Calculated properties

Task: estimate the HSE06 on r2SCAN geometries result for an O atom (bonded to 2 In and 2 Zn; 2.91 Å from the defect) at interstitial H (charge -1; as H on metal; nearest metals In at 1.8 Å, Zn at 2.7 Å, In at 2.8 Å, Zn at 2.9 Å and Zn at 2.9 Å) in amorphous In-Zn oxide (In:Zn = 1:5) (remark: such values missed their lab check; a learned potential made the glass; usually not the lowest form at this charge; includes a lasting rearrangement of the glass).
Answer: quadrupole coupling C_Q of ¹⁷O -3.20 MHz

Task: estimate the r2SCAN on r2SCAN+rVV10 geometries result for a C atom (bonded to O and 2 C) of intact adsorbed hexafluoroacetylacetone (enol) on clean GaN(10-10) (coverage 1.01 per nm²) (remark: at best metastable, as a reacted form is lower).
Answer: Bader charge of C (ground state) 0.80 e

Task: estimate the LAK on r2SCAN geometries result for Mo-substituted cubic SrTiO<sub>3</sub> (Pm-3m) ([Mo] = 6.2×10²⁰ cm⁻³, 3.7% of Ti sites) (periodic array of neutral dopants, at the undoped r2SCAN lattice, site symmetry 4/mmm, no spin-orbit coupling) (remark: not checked against measurements; another form is close in energy, and other methods may prefer it).
Answer: mean energy of the majority-spin Mo d level in the conduction band (above the valence band edge) 2.56 eV, bottom of the majority-spin Mo d level in the conduction band (above the valence band edge) 2.34 eV, top of the majority-spin Mo d level in the conduction band (above the valence band edge) 2.68 eV, filling of the majority-spin Mo d level in the conduction band 0.0 % and share on Mo of the majority-spin Mo d level in the conduction band 42 %

Q: What does HSE06-D3(BJ)//r2SCAN+rVV10 give for the reaction N2(g) → N2* (addition to dangling bonds; one N atom bonds to each site) at the two atoms of one dimer (bare Si and bare Si) on 3C-SiC(001)-2×1, otherwise covered with H (1.52 nm² cell) (remark: r2SCAN+rVV10 missed its lab check on barriers; no saddle was found)?
A: The activation barrier (from the adsorbed state) is 0.60 eV and the overall barrier (largest rise from any state to a later one) is 0.60 eV.

Task: estimate the PBEsol on r2SCAN geometries result for an additional silver atom in the amorphous InGaZnO<sub>4</sub> matrix (charge +1, mean over cells) (remark: not checked against measurements; a learned potential made the glass).
Answer: barrier to migrate 10 Å from its lowest site 1.76 eV

Q: What does ωB97M-V/C-PCM//B3LYP-D4 give for aq. H<sub>2</sub>O<sub>2</sub> oxidation of Ge(SiH<sub>3</sub>)(OH)<sub>2</sub>-SiH<sub>3</sub> (Ge-Si bond, SiGe cluster model) (1 further explicit water, etchant at 1 mol/L, multistep oxidation) (remark: this method missed its lab check; the change with temperature is unreliable; ωB97M-V's barriers for Ge and SiGe are far above those from measured etch rates)?
A: The log10 of the Eyring rate per bond in s⁻¹ (80 °C, 1 mol/L of etchant) is -2.1.

Q: What does DFT-r2SCAN give for an O atom (bonded to 3 Ga; 2.63 Å from the defect) at an O vacancy holding one H (charge -1; as H on metal; the missing O was bonded to 1 In and 2 Ga; nearest metals Ga at 1.8 Å, In at 2.1 Å, Ga at 2.1 Å, Ga at 3.4 Å and Ga at 3.6 Å) in amorphous In-Ga oxide (In:Ga = 1:5) (remark: such values missed their lab check; a learned potential made the glass; metals trap two of the electrons, and in HSE06 such forms are almost never as stable as charge +1)?
A: The quadrupole coupling C_Q of ¹⁷O is 4.42 MHz and the field-gradient asymmetry η is 0.03.

Q: What does r2SCAN+rVV10 give for a neutral P atom on C's site in H-covered diamond(111) (0.88 nm² cell) (remark: a carrier lies partly on the slab's underside; charges from the smooth valence density)?
A: The Bader charge of the P atom (in the top atomic layer) is 1.84 e and the Bader charge of the P atom (in the top atomic layer, without that site's H) is 1.61 e.

Task: estimate the HSE06-D3(BJ)//r2SCAN+rVV10 result for the etch step (*N)2(*NH)ZrF + HF(g) + H2O(g) → (*N)2ZrF2···*NH2 + H2O(g) (HF adding across the Zr-N back bond (to *NH), with H2O as the proton's relay; Zr in place of the reacting Si atom; the site also has a dative bond to *NH) on β-Si3N4(0001) with 6.0 NH2 and 6.0 NH per nm² (1.50 nm² cell) (remark: not checked against measurements; a proton is already shared or passed in the adsorbed state).
Answer: co-adsorption energy of both molecules before reaction (negative if bound) -1.33 eV

Q: What does HSE06 ΔSCF on r2SCAN+rVV10 geometries give for a surface Zn atom (bonded to 3 O, and to O of the adsorbate; 1.3 Å below the adsorbate-free surface's top heavy atom) beside the adsorbed product of the step O-H* + Sn(OMe)4 → O-Sn(OMe)3* + MeOH on hydroxylated w-ZnO(0001) with a bridging OH coverage of 5.6 nm⁻² (coverage 0.92 per nm²) (remark: its lab check passed, but had no case like this; the slab has an unscreened polarization field; the slab's own field lowers the top's lines by roughly 0.2 eV against the substrate's; the product may have lower forms)?
A: The core-level Zn 2p3/2 binding-energy shift (relative to the substrate's own line) is 0.38 eV.

Task: estimate the LAK on r2SCAN geometries result for an O atom (bonded to 2 Ga and 1 Zn; 3.68 Å from the defect) at interstitial H (charge -1; as a hydroxyl; nearest metals Zn at 2.3 Å, Zn at 2.4 Å, Zn at 2.4 Å, Zn at 2.7 Å and Ga at 2.9 Å) in amorphous Ga-Zn oxide (Ga:Zn = 1:2) (remark: such values missed their lab check; a learned potential made the glass; it may ionize in a larger cell; metals trap two of the electrons, and in HSE06 such forms are almost never as stable as charge +1; includes a lasting rearrangement of the glass).
Answer: quadrupole coupling C_Q of ¹⁷O 4.62 MHz

Q: What does DFT-HSE06 give for the point defect Pd<sub>Hf</sub> in CdI2-type hafnium disulphide (with the pure elements as reservoirs) (remark: a hybrid suits this metal reservoir poorly; not checked against measurements)?
A: The formation energy with Fermi level in mid gap is 5.22 eV, the most stable charge with Fermi level in mid gap is 0.00 e and the formation energy with Fermi level at valence band top (charge 0) is 5.22 eV.

Task: estimate the optB88-vdW on rev-vdW-DF2 geometries result for an ordered monolayer of the carboxylic acid C7H6O2 (R-COOH → RCOO* + H*, R = phenyl, H* on a surface anion) on bare (001) surface of the monoclinic polymorph of ZrO<sub>2</sub> (2.48 molecules per nm², 2 per cell) (remark: not checked against measurements; the surface may rebuild to a lower form; includes a rearrangement of the surface).
Answer: reaction energy per molecule (from the uncoated surface and the gas, negative if favourable) -2.91 eV

Task: estimate the r2SCAN+rVV10 result for a gain peak (mostly the symmetric stretch of H bonded to B and Si) in the infrared difference spectrum (after less before, reacting groups only, field normal to the surface, 20 cm-1 line width) of the step B2H6(g) → BH3* + BH3(g) (at the two atoms of one dimer (bare Si and bare Si)) on otherwise H-passivated Si(001)-(2×1) surface (2.4 nm² cell) (remark: not checked against measurements; the product may have lower forms).
Answer: infrared intensity gained (per cell, as that of one line of the same height) 5.2 km/mol

Task: estimate the r2SCAN+rVV10//rev-vdW-DF2 result for CO adlayer on Al-terminated Ni<sub>2</sub>Al<sub>3</sub>(10-11) (1.21 nm² cell) (remark: not checked against measurements; lies above a mixture of thinner and denser layers in rev-vdW-DF2).
Answer: mean adsorption energy per adsorbate (negative if bound) (8.3 per nm²) -0.95 eV

Q: What does ωB97M-V/SMD//B3LYP-D4 give for the aqueous Zn(OH)(H<sub>2</sub>O)<sub>2</sub>-TeH + HBr reaction (Zn–Te cleavage, ZnTe cluster model) (3 further explicit waters, etchant at 1 mol/L, its parts already together, a path on which the metal first binds the new group) (remark: this method missed its lab check; the metal has fewer neighbors than in many solids, so may react far more easily than its film; the metal may hold too few waters; ωB97M-V's barriers on metals are below measured ones)?
A: The gas-phase electronic part of the Gibbs energy barrier at 25 °C is 68.7 kJ/mol, the continuum solvation part of the Gibbs energy barrier at 25 °C is -18.5 kJ/mol, the zero-point part of the Gibbs energy barrier at 25 °C is -4.9 kJ/mol, the thermal enthalpy part of the Gibbs energy barrier at 25 °C is 0.9 kJ/mol and the entropic (-TΔS) part of the Gibbs energy barrier at 25 °C is -2.2 kJ/mol.

Q: What does HISS give for O_i in the interfacial region of SiO<sub>2</sub> on Si(110) (1.2 Å into the Si from interface 2, bonded to 2 Si at charge 0, bonded to 2 Si at charge -2, Fermi level at the VBM of Si, against O2 molecules) (remark: one site in one model; its rebonding leaves an atom further out short of a bond; a charge may be bound only by the small cell; not checked against measurements)?
A: The formation energy (charge -1) is 0.48 eV.

Task: estimate the r2SCAN+rVV10 result for the band of the W-F stretch of F bonded to W (the higher in wavenumber of 2 such; one mode per cell) at the reacting site after the step O-H* + O-WF5* → (O)2WF4* + HF (earlier: WF6 binds at O-H and loses F as HF) on amorphous InGaZnO4 with 6.9 OH per nm² (1.2 nm² cell) (remark: such values missed their lab check in r2SCAN+rVV10; one small patch, and a learned potential made the glass; the product may have lower forms).
Answer: harmonic wavenumber 692 cm-1 and harmonic wavenumber with D in place of H 688 cm-1

Task: estimate the DFT-PBEsol result for the band of the Si-O stretch of O bonded to Hf and Si (mixed with the Hf-O stretch of O bonded to Hf and Si; one mode per cell) at the reacting site before the step Hf-O-H* + Zr(NMe2)4 → Hf-O-Zr(NMe2)3* + HNMe2 (earlier: HfCl4 binds at O-H and loses Cl as HCl, then H2O replaces the grafted group's Cl with OH, releasing HCl (three times)) on α-cristobalite SiO2(101) with 4.9 single silanols per nm² (1.6 nm² cell) (remark: not checked against measurements).
Answer: infrared intensity (per cell, field normal to the surface) 170 km/mol

Q: What does PBE0-D3(BJ) on r2SCAN+rVV10 geometries give for the reaction Ga-O + H2 → Ga-H + H-O of one molecule with one Ga-O bond in a-Ga<sub>2</sub>O<sub>3</sub> (at one 1.87 Å bond picked as typical, with the attacked Ga bonded to 4 O, and the leaving O to 3 Ga at angles of 111° and 121° to the bond) (remark: a learned potential made the glass; reducing the cations instead may be far more favourable)?
A: The theoretical gap of the cell at Γ (at the transition state) is 4.07 eV and the theoretical gap of the cell at Γ (in the product) is 4.12 eV.

Q: What does r2SCAN+rVV10 give for an α-In<sub>2</sub>Se<sub>3</sub>-type monolayer of AlGaSe<sub>2</sub>Te with Se-Al-Te-Ga-Se stacking from the bottom (the polar form is the one with its fourfold metal below, lowest form kept from a search in a 1×2 cell, on the polar form's lattice, space group Cm) (remark: not checked against measurements; rough, as the gap is nearly or fully closed; the polar form is unstable; only roughly relaxed, and may have returned to the polar or another known form)?
A: The magnitude of the electrostatic potential step across it is 0.59 V and the thickness between its outer atomic planes is 6.57 Å.

Task: estimate the r2SCAN+rVV10 result for a single Ge atom adsorbed on clean orthorhombic NiSi(010) (Pnma axes, b shortest) (remark: probably depends on the cell's size; the thin slab distorts; the surface is metastable, as it has a lower form).
Answer: distance to the nearest Si atom (at the easiest hop's saddle) 2.33 Å, height above the clean surface's outermost atom (at the easiest hop's saddle) 1.36 Å, Bader charge (at the easiest hop's saddle) -0.05 e and magnitude of its Hirshfeld spin moment (at the easiest hop's saddle) 0.00 μB

Q: What does r2SCAN+rVV10 give for one Re atom on suspended single-layer 1H-MoSe<sub>2</sub> with two adjacent Se2 double vacancies, each an empty column (at the transition state for passing through) (remark: the saddle is unconfirmed)?
A: The deformation energy of the sheet is 2.22 eV.

Q: What does harmonic transition-state theory on RPBE//rev-vdW-DF2 give for the reaction Ti(N(CH3)2)2Cl2* → Ti(N(CH3)2)Cl2* + N(CH3)2* on Al-terminated γ-TiAl(110) precovered with 17.5 Al per nm² (1.37 nm² cell) (remark: may be too fast, as any rise to the separated fragments isn't counted; the reactant is unbound in this method, so this means little)?
A: The log10 of the forward rate constant in s⁻¹ (200 °C) is 11.5, the log10 of the forward rate constant in s⁻¹ (300 °C) is 11.9 and the log10 of the forward rate constant in s⁻¹ (400 °C) is 12.2.

Q: What does DFT-r2SCAN give for antipolar orthorhombic (Pbca) Hf0.5Zr0.5O2 with Ca on 6.25% of the cation sites and Ta on 12.5% of the cation sites (stress-free, one quasi-random Hf13Zr13Ta4Ca2O64 cell) (remark: not checked against measurements)?
A: The energy relative to the polar Pca21 phase is -10.7 meV per formula unit.

Task: estimate the DD-RSH-CAM result for the point defect P<sub>i</sub> in β-yttrium trifluoride (remark: a lower state may be missing; the host's gap may be too wide; this method missed its lab check).
Answer: transition level above valence band (+3/+1) 7.43 eV, transition level below conduction band (+3/+1) 6.09 eV, transition level above valence band (+1/0) 7.93 eV, transition level below conduction band (+1/0) 5.59 eV, transition level above valence band (0/-1) 8.54 eV and transition level below conduction band (0/-1) 4.97 eV

Q: What does B3LYP-D4/C-PCM with no outer waters give for aqueous [Pb(C6H4O2)(OH)]⁻ (distorted trigonal pyramidal, singlet, ligand bound by 2 phenolic O; ligand, in any protonation state: catecholate)?
A: The highest harmonic wavenumber is 3782 cm-1.

Q: What does RPBE//r2SCAN+rVV10 give for the etch step CHF3(g) → CHF2 (on 1 O and 2 Sr) + F (on 4 Sr and 1 Ti), with the surface's Ti-O, Sr-O and Sr-O parted (CHF3 breaking its C-F bond) on clean SrO-terminated (001) surface of tetragonal SrTiO<sub>3</sub> (1.21 nm² cell) (remark: not checked against measurements)?
A: The reaction energy (from the separated reactants to the product) is -2.73 eV.

Task: estimate the B2GP-PLYP-D3(BJ)//ωB97X-D3(BJ) result for the gas-phase ion-pair formation e⁻ + Pt(MeCp)HMe2 → PtHMe2⁺ + MeCp⁻ + e⁻ (remark: not checked against measurements).
Answer: thermochemical threshold energy at 0 K 8.76 eV

Q: What does HSE06 on r2SCAN+rVV10 geometries give for La- and H-doped o-Hf<sub>0.5</sub>Zr<sub>0.5</sub>O<sub>2</sub> (Pca2₁), La on 3.12% of cation sites and H on 1.56% of anion sites (stress-free, one quasi-random Zr16Hf15LaO63H cell, uniform polarization reversal with the polar and spacer layers swapping roles) (remark: not checked against measurements; may be too low, as this method's own top may lie elsewhere; another path to the same state is lower)?
A: The switching barrier is 48.9 meV per formula unit.

Task: estimate the DFT-HSE06 result for F on O's site next to N on O's site in rutile SnO2 (P42/mnm) (charge +1, spin 1/2, about C2v symmetry, nucleus: O with 3 Sn at 2.05 to 2.09 Å, 2.9 Å from the atom with the most spin, mean of 4 alike).
Answer: isotropic ¹⁷O hyperfine coupling a -2.26 MHz, axial ¹⁷O hyperfine coupling b (A∥ = a + 2b) -2.79 MHz, quadrupole coupling eQVzz/h of ¹⁷O 6.59 MHz, field-gradient asymmetry η 0.24, net spin on the atom (in its Voronoi cell) 0.013 electrons and net p spin on the atom (in its PAW sphere) 0.011 electrons

Task: estimate the TASK on r2SCAN geometries result for ZnTe (F-43m) with Al on 1.56% of the Zn sites (2.8×10²⁰ cm⁻³) (periodic array of neutral dopants, at the undoped r2SCAN+rVV10 lattice, no spin-orbit coupling) (remark: not checked against measurements).
Answer: Fermi level above the conduction band edge (undoped host with as many electrons in rigid bands) 0.389 eV and density of states at the Fermi level (undoped host with as many electrons in rigid bands) 2.8e+21 per eV per cm³